Computed values

DFT (PBE) gives Ti$_{2}$YScO$_{6}$ (R32, #155) (at 4.5 GPa) a magnetic moment of 0.19 μ_B/atom. WC gives CoFe$_{2}$Mn (Pmmm, #47) a magnetic moment of 2.00 μ_B/atom. DFT (PBE) gives RuHfPb$_{2}$O$_{6}$ (I4/m, #87) a magnetic moment of 0.20 μ_B/atom. DFT (r2SCAN) gives Fe$_{3}$Zr$_{2}$Ge (P6$_{3}$/mmc, #194) (-1.2% biaxial strain in the (0001) plane) a magnetic moment of 0.74 μ_B/atom. DFT (PBE) gives ordered W$_{0.75}$Mo$_{0.25}$Fe$_{2}$ (P3m1, #156) (+1% biaxial strain in the (10-10) plane) (remark: doubtful) a magnetic moment of 0.39 μ_B/atom. DFT (PBE) predicts that CoMnSc (Amm2, #38) (-1% biaxial strain in the (100) plane) (remark: doubtful) has a magnetic moment of 0.26 μ_B/atom. DFT (PBEsol) gives PdPt$_{2}$Fe$_{6}$Mn (P4mm, #99) (+0.5% uniaxial strain along [001]) a magnetic moment of 1.65 μ_B/atom. LDA (VWN) predicts that Al$_{3}$FeLu$_{2}$ (R$\bar{3}$m, #166) has a magnetic moment of 0.28 μ_B/atom. optB86b-vdW gives NiMnCl$_{4}$ (P4/nbm, #125) a magnetic moment of 0.50 μ_B/atom. DFT (r2SCAN) gives MoCr$_{3}$As$_{4}$ (P2/m, #10) a magnetic moment of 1.15 μ_B/atom. DFT (PBE) gives Mn3Ir5C2 (Amm2) a magnetic moment of 0.85 μ_B/atom. RPBE gives In$_{2}$NiCo (P4/mmm, #123) a magnetic moment of 0.21 μ_B/atom.